Within r²SCAN, an O atom (bonded to 1 In and 2 Ga; 3.93 Å from the defect) at an O vacancy holding one H (charge -1; as H on metal; the missing O was bonded to 3 In; nearest metals In at 1.9 Å, In at 2.2 Å, In at 2.2 Å, Zn at 3.5 Å and Zn at 3.5 Å) in amorphous phase of In-Ga-Zn-O with 3:1:2 cation stoichiometry (remark: such values missed their lab check; a learned potential made the glass; it may ionize in a larger cell; metals trap two of the electrons, and in HSE06 such forms are almost never as stable as charge +1; includes a lasting rearrangement of the glass) is found to have a ¹⁷O QCC (C_Q) of 4.66 MHz and an EFG tensor asymmetry of 0.66.
Within HSE06 on r²SCAN geometries, an O atom (bonded to 4 Zn; 3.81 Å from the defect) at interstitial H (charge -1; as a hydroxyl; nearest metals Ga at 2.4 Å, Zn at 2.4 Å, Zn at 2.8 Å, Zn at 3.0 Å and Zn at 3.1 Å) in amorphous GaZnO_x (Ga/Zn = 1/5) (remark: such values missed their lab check; a learned potential made the glass; metals trap two of the electrons, and in HSE06 such forms are almost never as stable as charge +1; includes a lasting rearrangement of the glass; the sign means little, as η is near 1) is found to have a ¹⁷O QCC (C_Q) of 2.43 MHz.
An O atom (bonded to 3 Ga at 1.83 to 1.98 Å) in amorphous GaZnO_x (Ga/Zn = 2/1) (non-defective cell, melt-quench realization 8) was studied in r²SCAN (remark: such values missed their lab check; a learned potential made the glass), where its ¹⁷O QCC (C_Q) equals 4.40 MHz and its EFG tensor asymmetry equals 0.73.
An O atom (bonded to 3 In and 1 Zn; 3.06 Å from the defect) at an O vacancy holding two H (charge 0; as two H on metals; the missing O was bonded to 3 In and 1 Zn; nearest metals In at 2.0 Å, In at 2.1 Å, In at 2.4 Å, Zn at 2.7 Å and In at 3.3 Å) in amorphous InZnO_x (In/Zn = 2/1) was studied in r²SCAN (remark: such values missed their lab check; a learned potential made the glass), where its ¹⁷O QCC (C_Q) equals -3.51 MHz and its EFG tensor asymmetry equals 0.36.
An O atom (bonded to 1 In and 2 Ga; 2.92 Å from the defect) at an O vacancy (charge +2; the missing O was bonded to 2 In and 1 Zn; nearest metals In at 2.2 Å, In at 2.3 Å, Zn at 2.5 Å, Zn at 2.9 Å and Ga at 3.5 Å) in amorphous phase of In-Ga-Zn-O with 2:1:2 cation stoichiometry was studied in HSE06 on r²SCAN geometries (remark: such values missed their lab check; a learned potential made the glass), where its ¹⁷O QCC (C_Q) equals 5.33 MHz.
Within HSE06 on r²SCAN geometries, an O atom (bonded to 4 Zn; 3.02 Å from the defect) at an O vacancy with one H 4.1 Å away (charge -1; as H on metal; the missing O was bonded to 1 In and 3 Zn; the metals nearest to the vacant site are In at 1.4 Å, Zn at 1.8 Å, Zn at 2.1 Å, Zn at 2.7 Å and Zn at 3.3 Å) in amorphous InZnO_x (In/Zn = 1/3) (remark: such values missed their lab check; a learned potential made the glass; it may ionize in a larger cell; metals trap two of the electrons, and in HSE06 such forms are almost never as stable as charge +1) is found to have a ¹⁷O QCC (C_Q) of -2.39 MHz.
An O atom (bonded to 3 In and 1 Ga; 2.99 Å from the defect) at interstitial H (charge -1; as a hydroxyl; nearest metals Zn at 2.6 Å, In at 2.7 Å, Ga at 2.8 Å, In at 2.9 Å and In at 2.9 Å) in amorphous phase of In-Ga-Zn-O with 5:1:6 cation stoichiometry was studied in r²SCAN (remark: such values missed their lab check; a learned potential made the glass; it may ionize in a larger cell; metals trap two of the electrons, and in HSE06 such forms are almost never as stable as charge +1), where its ¹⁷O QCC (C_Q) equals -1.77 MHz and its EFG tensor asymmetry equals 0.82.
An O atom (bonded to 4 In at 2.12 to 2.23 Å) (the lower in coupling of 2 such) in amorphous In2O3 (defect-free, quenched sample 7) was studied in HSE06 on r²SCAN geometries (remark: such values missed their lab check; a learned potential made the glass), where its ¹⁷O QCC (C_Q) equals -1.98 MHz.
An O atom (bonded to 1 In and 2 Ga; 3.95 Å from the defect) at interstitial H (charge +1; as a hydroxyl; nearest metals Ga at 2.3 Å, In at 2.5 Å, In at 2.5 Å, Ga at 2.6 Å and Ga at 2.8 Å) in amorphous phase of In-Ga-Zn-O with 1:4:1 cation stoichiometry was studied in r²SCAN (remark: such values missed their lab check; a learned potential made the glass), where its ¹⁷O QCC (C_Q) equals 5.34 MHz and its EFG tensor asymmetry equals 0.39.
An O atom (bonded to 1 In, 2 Ga and 1 Zn; 3.58 Å from the defect) at interstitial H (charge -1; as H on metal; nearest metals Ga at 1.6 Å, In at 2.1 Å, Zn at 2.9 Å, Zn at 3.4 Å and Zn at 3.4 Å) in amorphous phase of In-Ga-Zn-O with 1:2:1 cation stoichiometry was studied in LAK on r²SCAN geometries (remark: such values missed their lab check; a learned potential made the glass; usually not the lowest form at this charge; includes a lasting rearrangement of the glass), where its ¹⁷O QCC (C_Q) equals 3.92 MHz.
Within LAK on r²SCAN geometries, an O atom (bonded to 3 Ga; 3.20 Å from the defect) at interstitial H (charge +1; as a hydroxyl; nearest metals Ga at 2.4 Å, Ga at 2.7 Å, In at 2.8 Å, In at 2.8 Å and In at 2.8 Å) in amorphous InGaO_x (In/Ga = 1/1) (remark: such values missed their lab check; a learned potential made the glass) is found to have a ¹⁷O QCC (C_Q) of 4.72 MHz.
An O atom (bonded to 2 In and 1 Ga; 3.04 Å from the defect) at an O vacancy holding two H (charge +2; as one H on metal and a hydroxyl; the missing O was bonded to 1 In and 2 Ga; nearest metals Ga at 1.9 Å, In at 1.9 Å, Ga at 3.1 Å, Ga at 3.2 Å and Ga at 3.6 Å) in amorphous phase of In-Ga-Zn-O with 2:3:1 cation stoichiometry was studied in r²SCAN (remark: such values missed their lab check; a learned potential made the glass; includes a lasting rearrangement of the glass), where its ¹⁷O QCC (C_Q) equals 4.56 MHz and its EFG tensor asymmetry equals 0.50.